MgPt$_{2}$Al in Fm$\bar{3}$m | DFT (r2SCAN) | ΔE$_{f}$: -1.0 eV atom⁻¹
V6CP2 in C2/m | DFT (r2SCAN) | ΔE$_{f}$: -0.8 eV atom⁻¹
LiC3O3N3H3Cl in R3m | r2SCAN+rVV10 | ΔE$_{f}$: -0.9 eV atom⁻¹
Cs$_{3}$Cr$_{2}$I$_{9}$ in R$\bar{3}$c | r2SCAN+U+rVV10 | ΔE$_{f}$: -1.1 eV atom⁻¹
HfCuZn$_{4}$ in P4/mmm | DFT (r2SCAN) | ΔE$_{f}$: -0.1 eV atom⁻¹
ScTiSb in I4/mmm | DFT (r2SCAN) | ΔE$_{f}$: -0.8 eV atom⁻¹
ZrCo$_{6}$Zn$_{6}$ in Immm | DFT (r2SCAN) | ΔE$_{f}$: -0.1 eV atom⁻¹
Tl$_{6}$RuO$_{6}$ in R$\bar{3}$ | DFT (r2SCAN) | ΔE$_{f}$: -0.8 eV atom⁻¹
Sc$_{6}$Cu$_{7}$Zn$_{16}$ in Fm$\bar{3}$m | DFT (r2SCAN) | ΔE$_{f}$: -0.3 eV atom⁻¹
La6ScGe2S14 in P3 | DFT (r2SCAN) | ΔE$_{f}$: -2.0 eV atom⁻¹
La$_{6}$Cu$_{2}$Al in Immm | DFT (r2SCAN) | ΔE$_{f}$: -0.1 eV atom⁻¹
MgZr$_{3}$PdPt$_{2}$Al$_{2}$ in Amm2 | DFT (r2SCAN) | ΔE$_{f}$: -0.9 eV atom⁻¹
Th$_{2}$H$_{2}$Se$_{3}$ in Immm | DFT (r2SCAN) | ΔE$_{f}$: -1.5 eV atom⁻¹
LaZnIn in P6$_{3}$/mmc | DFT (r2SCAN) | ΔE$_{f}$: -0.6 eV atom⁻¹
La$_{2}$Pd$_{4}$PtGe$_{3}$ in P$\bar{4}$m2 | DFT (r2SCAN) | ΔE$_{f}$: -0.8 eV atom⁻¹
Ba$_{6}$Ga$_{2}$O in P2$_{1}$/c | DFT (r2SCAN) | ΔE$_{f}$: -0.8 eV atom⁻¹
LaCr4Se8 in R-3m | DFT (r2SCAN) | ΔE$_{f}$: -1.1 eV atom⁻¹
Ti$_{3}$NbPd$_{12}$ in P4/mmm | DFT (r2SCAN) | ΔE$_{f}$: -0.6 eV atom⁻¹
Pd4CuTe in Cmcm | DFT (r2SCAN) | ΔE$_{f}$: -0.2 eV atom⁻¹
Mg$_{4}$Mo$_{3}$O$_{12}$ in Pnma | r2SCAN+U | ΔE$_{f}$: -2.4 eV atom⁻¹
Sr8PtIn2 in C2/m | DFT (r2SCAN) | ΔE$_{f}$: -0.4 eV atom⁻¹
Pd$_{4}$AlSb in Pnma | DFT (r2SCAN) | ΔE$_{f}$: -0.6 eV atom⁻¹
LaGa$_{3}$Ge in Cmcm | DFT (r2SCAN) | ΔE$_{f}$: -0.5 eV atom⁻¹
Gd$_{2}$Ru$_{2}$Ir$_{3}$B$_{4}$ in Fmmm | DFT (r2SCAN) | ΔE$_{f}$: -0.7 eV atom⁻¹
LaYMg$_{14}$ in P$\bar{6}$m2 | DFT (r2SCAN) | ΔE$_{f}$: 0.0 eV atom⁻¹
La$_{3}$BeInS$_{7}$ in P6$_{3}$ | DFT (r2SCAN) | ΔE$_{f}$: -1.9 eV atom⁻¹
C9H16B9NO in P-1 | r2SCAN+rVV10 | ΔE$_{f}$: -0.1 eV atom⁻¹
K$_{3}$VO$_{3}$Se in R3c | DFT (r2SCAN) | ΔE$_{f}$: -2.1 eV atom⁻¹
Ba4CuAu in P21/c | DFT (r2SCAN) | ΔE$_{f}$: -0.3 eV atom⁻¹
Cs4Na2BiP in P-6m2 | r2SCAN+rVV10 | ΔE$_{f}$: -0.4 eV atom⁻¹
PuI$_{2}$Br in Immm | r2SCAN+rVV10 | ΔE$_{f}$: -1.5 eV atom⁻¹
Y$_{5}$ZrIr$_{6}$ in Cmmm | DFT (r2SCAN) | ΔE$_{f}$: -0.9 eV atom⁻¹